Computed values

At the r2SCAN+rVV10 level, Na24Er7LuBr48 (P-1) shows an E_f of -1.92 eV atom⁻¹.